Calculated properties

Crystal  Space group  System  expt.  Method  Result
cubic boron arsenide  -  +2% biaxial strain in (110), no Poisson relaxation  unstrained BAs (cubic, F-43m): band gap 1.81 eV  DD-r2SCANH  calculated energy gap 1.76 eV
AlBNAs  R3m  -1% biaxial strain in the (11-20) plane  -  revM11  calculated Eg^dir 6.428 eV